Computed values

Au3InSc4 (R-3m), neutral vacant gold site (14-fold site), vs. pure elements, 32 atoms/cell
functional: HSE06 hybrid DFT
remark: doubtful: it includes the strain energy of another functional's geometry
E_f: 2.28 eV

Cd5O6Zn (P31m)
functional: r2SCAN meta-GGA
bulk modulus K: 112 GPa

(11-20) AgGeSc surface (P-6m2), film 4.3 angstroms in thickness
functional: HSE06 hybrid DFT
work function: 4.08 eV

Cu2HfSi2 (I4/mmm), substitutional lead impurity at the silicon site, substitution level 1/10
functional: r²SCAN+SOC
energy of substitution: 2.70 eV

NbRh3 (Pm-3m), substitutional platinum impurity at the rhodium site, x_Pt = 8.33%
functional: optPBE-vdW
D(E) averaged from about 0.4 eV below to about 0.4 eV above EF: 0.630 states/eV per atom

(1 1 0) AgBaSe3Y surface (Cmcm), film 12.1 angstroms in thickness
functional: HSE12s
calculated Eg (direct): 2.539 eV

NaCrSe2 (P-3m1)
functional: GGA-PBEsol
maximum spin magnetic moment on a single atom: 2.942 μ_B
expt.: NaCrSe2 (R-3m): ordered moment = 2.3 μB (for Cr, neutron diffraction)

GeHgSb2 (I-42d), substitutional silicon impurity at the germanium site, substitution level 1/10
functional: r²SCAN+D3(BJ)-ATM
energy of substitution: 0.14 eV